{"compound": "V₅Zn", "space_group": "Cmmm, #65", "method": "r2SCAN meta-GGA", "first-neighbor distance r(V–V) [angstrom]": 2.52, "first-neighbor distance r(Zn–Zn) [angstrom]": 2.52}
{"compound": "FrKMnCl₄", "space_group": "P2₁/m, #11", "method": "r2SCAN+U+rVV10", "mean atomic volume [Å^3/atom]": 31.0}
{"compound": "Pd₄SnGe", "space_group": "Pnma, #62", "method": "r2SCAN meta-GGA", "orbital-resolved DOS at E_F for Pd 4d (eV⁻¹ per Pd atom)": 0.11, "orbital-resolved DOS at E_F for Sn 5s (eV⁻¹ per Sn atom)": 0.055, "orbital-resolved DOS at E_F for Sn 5p (eV⁻¹ per Sn atom)": 0.26, "orbital-resolved DOS at E_F for Ge 4s (eV⁻¹ per Ge atom)": 0.044, "orbital-resolved DOS at E_F for Ge 4p (eV⁻¹ per Ge atom)": 0.24}
{"compound": "CaIrZnGe", "space_group": "R3m", "method": "r2SCAN meta-GGA", "bulk modulus [GPa]": 81}
{"compound": "Rb₃NpO₄(OH)₂·3H₂O", "space_group": "C2/c, #15", "method": "r2SCAN meta-GGA", "elastic stiffness constant C44 [GPa]": 9.5, "elastic stiffness constant C55 [GPa]": 10.3, "elastic stiffness constant C66 [GPa]": 11.4, "elastic stiffness constant C15 [GPa]": 5.5, "elastic stiffness constant C25 [GPa]": 0.3, "elastic stiffness constant C35 [GPa]": 8.7}
{"compound": "Rb₂CaI₂Br₂", "space_group": "I4/mmm, #139", "method": "r2SCAN+rVV10", "energy above the convex hull [meV/atom]": 7, "atomization energy per atom [eV atom⁻¹]": 3.37, "mass density [g/cc]": 3.63, "E_form (SOC) [eV atom⁻¹]": -1.965}
{"compound": "HfB2O5", "space_group": "P21/c", "method": "r2SCAN meta-GGA", "elastic stiffness constant C11 [GPa]": 420, "elastic stiffness constant C12 [GPa]": 146, "elastic stiffness constant C13 [GPa]": 110, "elastic stiffness constant C22 [GPa]": 470, "elastic stiffness constant C23 [GPa]": 159, "elastic stiffness constant C33 [GPa]": 462}
{"compound": "In₃UI₇", "space_group": "P1, #1", "method": "r2SCAN+U", "formation energy per atom [eV atom⁻¹]": -0.75}